First-principles data

With r²SCAN+rVV10, we obtain for Gd2SnO2Br4 (P-3m1) a magnetic moment of 0.0 μB/atom.
With r2SCAN, we obtain for Ti2NbS6 (P-3m1) a magnetic moment of 0.0 μB/atom.
Calculations on RbAgTe (Pmma) with HSE06+D3 yield a magnetic moment of 0.0 μB/atom.
Calculations on PdTl3I (Pm-3m) with r²SCAN+rVV10 yield a magnetic moment of 0.0 μB/atom.